Computed values

Crystal & Symmetry & System & Theory & Remark & Result \\
\hline
a-InGaZnO (In:Ga:Zn = 3:1:1) & - & O atom (bonded to 3 In at 2.06 to 2.17 Å), defect-free, quenched sample 7 & r2SCAN meta-GGA & such values missed their lab check; a learned potential made the glass & quadrupole coupling C_Q of ¹⁷O 3.04 MHz; field-gradient asymmetry η 0.45 \\
Ru (ruthenium) & P6₃/mmc, #194 & (0001) cleavage with Pt replacing Ru atoms at the fracture plane, 3.95 Pt per nm² or 1 per 4 primitive cells of the plane, neutral cell, cut between atomic planes 2.13 Å apart & r2SCAN meta-GGA & - & traction (at a rigid opening of 2.2 Å) 6.45 GPa \\
ordered Ga₀.₇₅Al₀.₂₅P & P4̄3m, #215 & Ptᵢ defect, an ordered alloy & G₀W₀@r2SCAN + r2SCAN relaxation energies & a lower state may be missing; spin-orbit coupling matters here, and is left out; less sure for a partly filled d or f shell; a charge may not be stable; not converged with the cell's size; not checked against measurements & transition level above valence band (+2/+1) 0.10 eV \\
Si₀.₅Ge₀.₅(100)-2×1 with 1 ML of H (one on every dimer atom) & - & Ga atom (in C2H6Ga; bonded to 2 C, and to Si of the surface) of the adsorbed product of the step Si-H* + GaMe3 → Si-GaMe2* + CH4, coverage 0.82 per nm² & HSE06 ΔSCF on r2SCAN+rVV10 geometries & its lab check passed, but had no case like this; one random arrangement of the alloy; its calibration, in a metal, may not carry over; the product may have lower forms & core-level Ga 2p3/2 binding energy (from the vacuum level of the adsorbate-free surface, calibrated to one measured line) 1121.76 eV \\
amorphous CaMgSi2O6 & - & one H2O molecule, at one cell's lowest site, centred 1.84 Å from the nearest atom of the undisturbed glass, closest contact H to O 1.55 Å, at rest & r2SCAN+rVV10 & a learned potential made the glass; bonds of the glass change; for the intact gas, which may also react with the glass & Bader charge of the molecule -0.07 e; longest bond length in the molecule 1.027 Å; largest displacement of an atom of the glass 0.84 Å; strain energy of the glass 0.94 eV \\
the reaction Rh(cod)(Cp)* → Rh(cyclo[CH2CH2CHCHCH2CHCHCH])(Cp)* + H* on Rh(211) precovered with 7.9 O per nm² & - & 1.78 nm² cell, cod: 1,5-cyclooctadiene & rev-vdW-DF2 & this method missed its lab check on clean surfaces' barriers; the surface itself rearranges; the layer rearranges into a higher form than its reference, and a lower one may exist; an adsorbate's ring lies on the surface, and has nearly left its metal; the barrier may be too high, as the path starts above the reactants' lowest state & activation barrier from the adsorbed reactant 0.92 eV \\
coherent Ir(111)/Ru(0001) interface doped with Zn & - & one solute atom per 0.77 nm², matched at 1:1 surface cells, rotated by 0°, Ru strained by 0.5% and 0.5% & r2SCAN meta-GGA & this method missed its lab check; an idealized interface, with no sites tried inside the Ru; the conductor would break within itself first & Rice-Wang change in the work of separation per solute atom (negative if embrittling) (solute on the Ru fracture surface) -0.17 eV; change in the work of separation per area (solute on the Ru fracture surface) -0.04 J/m² \\
perfect crystal of C11b MoSi2 & - & pulled normal to (101) at 0 K with the lateral lattice held and no shear, in its smallest cell, which allows no slip, tension positive & r2SCAN meta-GGA & - & normal stress (at 30% strain) 42.0 GPa \\
a-In-Ga-O (cation ratio In:Ga = 1:1) & - & O atom (bonded to 1 In and 2 Ga; 3.93 Å from the defect) at interstitial H (charge -1; as a hydroxyl; nearest metals Ga at 2.3 Å, Ga at 2.5 Å, In at 2.6 Å, Ga at 2.6 Å and In at 2.9 Å) & HSE06 on r2SCAN geometries & such values missed their lab check; a learned potential made the glass; metals trap two of the electrons, and in HSE06 such forms are almost never as stable as charge +1; includes a lasting rearrangement of the glass & quadrupole coupling C_Q of ¹⁷O 5.78 MHz \\
a single Mg adatom on Pd(111) & - & - & transition-state theory on PBEsol & the same calculation in r2SCAN+rVV10 missed its lab check on barriers; only a scale, as the barrier is under 3 kT & rate per path of hopping in the easiest direction (100 °C) 2e+11 s⁻¹; rate per path of hopping in the easiest direction (250 °C) 4.4e+11 s⁻¹; rate per path of hopping in the easiest direction (400 °C) 6.7e+11 s⁻¹ \\
Ni substituting for Al at the Σ7 (321)[-111] symmetric tilt grain boundary in CsCl-type RuAl & - & most stable site, one solute atom per 1.00 nm² & r2SCAN meta-GGA & - & shortest Ni-Ru distance from the solute 2.49 Å; shortest Ni-Al distance from the solute 2.59 Å; Bader charge of the Ni solute -0.12 e; Hirshfeld magnetic moment of the Ni solute 0.00 μB; Voronoi volume of the Ni solute 13.2 Å³ \\
the first transition state in the aqueous cleavage of the Y-O bond of Y(OH)2(H2O)-OY(OH)2(H2O) (a cluster model of Y2O3) by HF2⁻ & - & 3 further explicit waters, etchant at 1 mol/L, a path on which the metal first binds the new group; at this point: Y-F forms & B3LYP-D4/C-PCM & - & magnitude of the imaginary frequency 107 cm-1; angle between the forming bond and the bond to the leaving group 141 degrees \\